r2SCAN gives orthorhombic CoErSi$_2$ [Cmcm] a CIE L* of 69, an a* coordinate in CIELAB color space of 3, a b* of 0.00 and a chroma C* of 3.
r2SCAN gives tetragonal BiZrMg [P4/nmm] a CIE L* of 75, an a* coordinate in CIELAB color space of 1, a b* of -3 and a chroma C* of 4.
r2SCAN gives FrZn3F9 [P6/mmm] a CIE L* of 66, an a* coordinate in CIELAB color space of -5, a b* of 38 and a chroma C* of 38.
r2SCAN gives hexagonal GaRhMg [P-62m] a CIE L* of 84, an a* coordinate in CIELAB color space of -1, a b* of 8 and a chroma C* of 8.
r²SCAN+rVV10 predicts that rhombohedral FeMnY$_2$ [R3m] has a CIE L* of 75, an a* coordinate in CIELAB color space of 1, a b* of 2 and a chroma C* of 2.
r2SCAN predicts that rhombohedral Mo$_3$Ta$_2$ [R-3m] has a CIE L* of 80, an a* coordinate in CIELAB color space of 1, a b* of 0.00 and a chroma C* of 1.
r2SCAN predicts that tetragonal Au$_9$Ag$_2$Mg [P4/mmm] has a CIE L* of 88, an a* coordinate in CIELAB color space of 9, a b* of 25 and a chroma C* of 27.
r2SCAN predicts that orthorhombic Ag$_5$Pd$_3$ [Cmmm] has a CIE L* of 78, an a* coordinate in CIELAB color space of 2, a b* of 5 and a chroma C* of 5.